Simulation summary

[r²SCAN] NiCu3 [I4/mmm, No. 139], neutral V_Cu, site 4d at 0 0.5 0.25, Cu-rich: energy of formation with atoms fixed at their unrelaxed positions = 1.49 eV, ΔM_tot = 0.0 μB
[HSE] Tb3CuSiSe7 [P6_3, No. 173], F_Se, site 6c at 0.1 0.58 0.74 (remark: 4f levels left out): trap level E_t − E_v (+/−) = 1.81 eV, trap depth E_c − E_t (+/−) = 0.54 eV